Crystal  Case  Theory  Remark  O-H bond length (charge state +4) [Å]  Harmonic O-H stretch wavenumber (charge state +4) [cm-1]  Anharmonic O-H stretch wavenumber (charge state +4) [cm-1]  Harmonic O-D stretch wavenumber (charge state +4) [cm-1]  Anharmonic O-D stretch wavenumber (charge state +4) [cm-1]
O vacancy with 2 added H atoms near the amorphous SiO2/amorphous InGaZnO4 interface  d_int = 0.3 Å (in a-SiO2, from interface #1)  DFT-r2SCAN  one site in one model; the passivant doesn't stay bonded at the defect; its depth differs with its charge; this method missed its lab check  0.983  3353  3053  2441  2283